Computed values

Sc2CBi in R-3m was studied in DFT (r2SCAN), where its mean Bader basin volume (Sc) equals 11.1 Å³, its mean Bader basin volume (C) equals 19.2 Å³ and its mean Bader basin volume (Bi) equals 34.2 Å³.
Na2NpS3 in C2/m was studied in DFT (r2SCAN), where its electron density of states mass equals 14 m_e, its effective density of conduction states at 300 K equals 1.3e+21 per cm³, its distance to the next conduction band of its spin equals 0.03 eV, its hole mass equals 14 m_e, its hole density of states mass equals 15 m_e and its effective density of valence states at 300 K equals 1.5e+21 per cm³.
Within DFT (r2SCAN), Hf4AlC2N in P63/mmc is found to have a plasma frequency of 3.75 eV, a rms Fermi velocity of 4.59 ×10⁵ m/s, a resistivity times mean free path of 16.6 ×10⁻¹⁶ Ω m², a lowest plasma frequency of 3.14 eV, a highest plasma frequency of 4.02 eV and a resistivity times mean free path along best axis of 14.3 ×10⁻¹⁶ Ω m².
Ba6CuAg3 in P21/m was studied in DFT (r2SCAN), where its states at the Fermi level equals 0.67 per eV per atom.